crystal  case  functional  remark  result
gas-phase dissociative ionization e⁻ + Si(NH2)(OMe)3 → Si(OMe)3 + NH2⁺ + 2 e⁻  -  r²SCAN-D4//ωB97X-D3(BJ)  not checked against measurements  0 K thermochemical limit for the reaction 15.69 eV
amorphous indium zinc oxide with an atomic In:Zn ratio of 1:3  O atom (bonded to 4 Zn; 3.45 Å from the defect) at an O vacancy (charge 0; the missing O was bonded to 4 Zn; nearest metals Zn at 1.5 Å, Zn at 1.9 Å, Zn at 2.2 Å, Zn at 2.3 Å and Zn at 3.3 Å)  HSE06 on r²SCAN geometries  such values missed their lab check; a learned potential made the glass; includes a lasting rearrangement of the glass  ¹⁷O quadrupolar coupling constant C_Q 2.10 MHz
H2S adsorbed on hydroxylated wurtzite ZnO(10-10), with 3.0 terminal OH, 3.0 bridging OH and 3.0 H2O per nm²  coverage 0.75 per nm², reacted: split into SH (on Zn) and H (on O), 1 S-H bond opened  rev-vdW-DF2//r²SCAN+rVV10  not checked against measurements; other products may be lower  reactive chemisorption energy, gas-phase reference (negative = exothermic) -0.53 eV
reaction TiCpCl3* + Si* → TiCpCl2* + SiCl* on Si-terminated C54-TiSi2(111)  -  harmonic transition-state theory on r²SCAN+rVV10//rev-vdW-DF2  the same calculation in rev-vdW-DF2 missed its lab check on barriers; the surface itself rearranges; the barrier may be too low, as DFT didn't follow the whole path; DFT didn't follow the whole path; the saddle is mainly another motion than the bond's breaking  log₁₀(k1/s⁻¹), forward step, per site with θ = 1 for each adsorbed reactant, T = 200 °C 7.0; log₁₀(k1/s⁻¹), forward step, per site with θ = 1 for each adsorbed reactant, T = 300 °C 7.7; log₁₀(k1/s⁻¹), forward step, per site with θ = 1 for each adsorbed reactant, T = 400 °C 8.3; log10 of the reverse rate constant in s⁻¹ at 300 °C, per site at unit coverages 5.7
gas-phase dissociative electron attachment e⁻ + TeH(iPr) → TeH + iPr⁻  -  PBE0-D3(BJ)//ωB97X-D3(BJ)  not checked against measurements  0 K thermochemical limit for the reaction 2.40 eV
(2×1)-reconstructed Si0.5Ge0.5(100) surface with each dimer atom terminated by one chlorine atom  etch step (*Ge)2(*GeCl)SiCl → the surface without it + SiCl2(g) (SiCl2 leaving, with its neighbour's Cl), at the Si that starts bonded to Cl at 2.04, Ge at 2.38, Ge at 2.39 and Ge at 2.46 Å, whose 2.39 Å bond breaks, whose 2.38 Å bond breaks, whose 2.46 Å bond breaks, 1.22 nm² cell  r²SCAN+rVV10  for the first to leave a perfect terrace; one random arrangement of the alloy  change in perpendicular dipole moment per cell from the starting surface to the end of the step (positive towards the vacuum, any evolved gas removed) 0.10 e Å
iPrNH2 adsorbed on hydroxylated α-Al2O3(0001), with 15.3 bridging OH per nm²  0.73 intact molecules per nm²  r²SCAN+rVV10  -  shortest donor-H-to-acceptor distance in O-H···N hydrogen bonds from the surface 1.91 Å
Al on Os(0001) in pseudomorphic registry  -  r²SCAN+rVV10  this method missed its lab check on wetting  ΔE per atom for adding monolayer 1 from unstrained bulk metal (< 0 for wetting) -1.05 eV; incremental formation energy per atom of layer 2 vs. unstrained bulk metal -0.25 eV; incremental formation energy per atom of layer 3 vs. unstrained bulk metal 0.16 eV; Δγ for the first monolayer, bulk-metal reference -2.60 J/m²; Eb(1 ML) = (E_slab + N E_atom − EML/slab)/N 4.79 eV; energy change per atom on swapping the first monolayer with the substrate's outermost layer 0.37 eV
two-dimensional MoS2 monolayer  recoil ejection of S from the surface, S recoil perpendicular to and away from the surface, outermost site, 3 S–Mo surface bonds, cell area 1.40 nm², 0 K  r2SCAN  not checked against measurements  neutral S removal energy at frozen geometry 6.03 eV
Si(OH)3–OSi(OH)3 + H2O (aqueous Si–O cleavage, SiO2 cluster model)  3 additional explicit water molecules, pure water, associative mechanism  LC-ωPBE-D3(BJ)/SMD//B3LYP-D4  this method missed its lab check  relative Gibbs energy of the pre-reactive complex (25 °C, separated reactants as zero) 2.1 kJ mol⁻¹; ΔG of the adduct intermediate with respect to the separate reactants at 25 °C 78.9 kJ mol⁻¹; Gibbs free energy change from the separated reactants to the product complex at 25 °C 16.3 kJ mol⁻¹
dipolar dissociation (DD) channel e⁻ + Rh(CO)(NO) → [NO]⁻ + [Rh(CO)]⁺ + e⁻ (gas phase)  -  r²SCAN-D4//ωB97X-D3(BJ)  not checked against measurements  0 K thermochemical limit for the reaction 10.55 eV
gaseous RuH(PF3)3  name: hydridotris(trifluorophosphine)ruthenium  r²SCAN-D4//ωB97X-D3(BJ)  not checked against measurements  vertical IE 8.11 eV; IE_ad 7.24 eV; vertical EA 1.97 eV; EA (adiabatic) 2.87 eV; E(neutral) − E(anion) at the anion's equilibrium geometry 3.63 eV